DFT results

r²SCAN+rVV10 run on MgSe in I4/m finished: formation energy = -1.3 eV/atom [observed: MgSe (rocksalt, Fm-3m): formation enthalpy -272.3 kJ/mol (298 K)]
r²SCAN+U+rVV10 run on Fr2MoI6 in Fm-3m finished: nearest neighbours (Mo–I) = 2.83 Å, nearest neighbours (Fr–I) = 4.07 Å
r2SCAN meta-GGA run on BaMg₆Zn₄ in P6̄m2 finished: elastic constant (C11) = 80.9 GPa, elastic constant (C12) = 27.9 GPa, elastic constant (C13) = 20.8 GPa, elastic constant (C33) = 91.5 GPa, elastic constant (C44) = 33.7 GPa
r²SCAN+rVV10 run on CaMgP2Se6 in R3 finished: electron effective mass = 0.72 m_e